{"compound": "minrecordite CaZn(CO3)2", "method": "r2SCAN+rVV10", "mass per unit volume [g/cm3]": 3.54, "E_compound − E_competing phases [meV/atom]": 6, "cohesion energy [eV/atom]": 5.69, "observed": "density 3.45 g/cm³ (minrecordite, given as specific gravity)"}
{"compound": "(1-10)-oriented Bi14PdBr16 surface", "space_group": "P-1", "method": "the study of adsorption in HSE06+D4 (starting from r2SCAN+rVV10's structures)", "HSE06-D4 adsorption energy of CO [eV]": -0.19}
{"compound": "Ag2Ga2Se3S", "space_group": "C2", "method": "HSE06+D3", "average volume per atom [Å3/atom]": 23.1}
{"compound": "RbAlO2", "space_group": "I-42d", "method": "DFT-r2SCAN", "bulk modulus B0 [GPa]": 76}
{"compound": "BaCu2SnSe4", "space_group": "Ama2", "method": "DFT-PBEsol", "enthalpy of formation [eV/atom]": -0.73}
{"compound": "beta-CrAsO4", "method": "r2SCAN+rVV10", "mass per unit volume [g/cm3]": 4.79, "E_compound − E_competing phases [meV/atom]": 45, "cohesion energy [eV/atom]": 4.83}
{"compound": "Ag2CdSiTeS3", "space_group": "Cm", "system": "(001) surface", "method": "r2SCAN+rVV10", "remark": "may be polar", "surface energy γ [J/m^2]": 0.97}
{"compound": "Zr4CoCu", "space_group": "P4/mcc", "system": "compare: mixture", "method": "DFT (LDA)", "V0 (LDA) [Å3/atom]": 17.47, "LDA formation energy [eV/atom]": -0.231, "maximum local magnetic moment (LDA) [Bohr magnetons]": 0.00}
{"compound": "Mg5CdS6", "space_group": "C2/m", "method": "DFT-HSE06", "calculated direct gap Eg^dir [eV]": 3.07}
{"compound": "orthorhombic CrVO4", "space_group": "Cmcm", "system": "element: O, face: (1 1 2)", "method": "DFT-r2SCAN", "surface oxygen vacancy formation energy [eV]": 2.42}
{"compound": "Pd4ZnSi", "space_group": "Pnma", "system": "(114) surface", "method": "RPBE", "DFT-RPBE CO adsorption energy [eV]": -1.09, "DFT-RPBE COOH adsorption energy [eV]": -0.26, "ΔE_CO* − ΔE_COOH* calculated with RPBE [eV]": -0.83}
{"compound": "Zr2S3", "space_group": "Fddd", "method": "DFT-r2SCAN", "enthalpy of formation [eV/atom]": -1.86}
{"compound": "LiInCr4S8", "space_group": "F-43m", "method": "DFT-HSE06", "calculated VBM–CBM gap [eV]": 1.66}
{"compound": "ilmenite-type MnGeO3", "method": "DFT-r2SCAN", "total magnetic moment per atom [μB/atom]": 0.00}
{"compound": "(111)-oriented W3Re surface", "space_group": "Fm-3m", "method": "DFT-r2SCAN", "vacuum work function [eV]": 4.25}
{"compound": "(111)-oriented Cr2SiO4 surface", "space_group": "Fddd", "method": "DFT-r2SCAN", "surface energy γ [J/m^2]": 0.84}
{"compound": "two-layer pseudowollastonite (CaSiO3)", "method": "DFT-r2SCAN", "rigidity modulus [GPa]": 51, "tensile modulus [GPa]": 129}
{"compound": "monoclinic CoGe", "system": "interstitial Cl", "method": "DFT-r2SCAN", "single-atom chlorine binding energy in the host [eV]": -2.62, "partial atomic volume of a single added Cl atom [Å³]": 21.6, "total magnetic moment of the cell with one extra Cl atom relative to the pristine cell [Bohr magnetons]": 1.86}
{"compound": "BiAuO2", "space_group": "R-3m", "method": "DFT-r2SCAN", "rigidity modulus [GPa]": 16, "tensile modulus [GPa]": 45}
{"compound": "Cu2MgSiTe4", "space_group": "I-42m", "method": "HSE06 with spin-orbit coupling where it matters, at 300 K", "HSE06 density-of-states hole mass mdh [m0]": 0.59}
{"compound": "(21-32)-oriented BaPd3Ag2 surface", "space_group": "P6/mmm", "method": "DFT-r2SCAN", "surface energy γ [J/m^2]": 1.10}
{"compound": "Y7Cu3Te12", "space_group": "P1", "method": "DFT-r2SCAN", "rigidity modulus [GPa]": 22, "tensile modulus [GPa]": 55}
{"compound": "MgFeIr", "space_group": "Imma", "method": "DFT-r2SCAN", "average volume per atom [Å3/atom]": 15.4}
{"compound": "(01-12)-oriented CaBeO2 surface", "space_group": "P3121", "method": "DFT-r2SCAN", "E_vac − E_VBM [eV]": 5.37}